Q: What does RPBE give for a boron interstitial defect in Ni (space group Fm-3m, cubic) (FM order, B2H6/H2 atmosphere with 1 bar of each gas, with compound formation suppressed) (remark: this method missed its lab check on heats of solution; beyond the dilute limit, so only a formal value)?
A: The common logarithm of the equilibrium B-to-host atom ratio in solid solution at 100 °C is 3.8, the common logarithm of the equilibrium B-to-host atom ratio in solid solution at 400 °C is 4.4 and the common logarithm of the equilibrium B-to-host atom ratio in solid solution at 800 °C is 4.7.

Task: estimate the r²SCAN result for interstitial B in Mo3Si (space group Pm-3n) (under 1 bar each of B2H6 and H2, if no compound forms) (remark: not checked against measurements).
Answer: common logarithm of the equilibrium B-to-host atom ratio in solid solution at 100 °C -39.8, common logarithm of the equilibrium B-to-host atom ratio in solid solution at 400 °C -19.4 and common logarithm of the equilibrium B-to-host atom ratio in solid solution at 800 °C -9.9

Q: What does PBEsol on rescaled r2SCAN geometries give for interstitial B in PtAl2 (space group Fm-3m) (B takes a site of Pt and pushes that atom out, under 1 bar each of B2H6 and H2, if no compound forms) (remark: not checked against measurements; the lowest interstitial has a host atom off its site, which may take a high barrier to reach; in the undisturbed crystal it would dissolve less, bind to vacancies much more strongly and perhaps move faster)?
A: The common logarithm of the equilibrium B-to-host atom ratio in solid solution at 100 °C is -9.3 and the common logarithm of the equilibrium B-to-host atom ratio in solid solution at 400 °C is -2.5.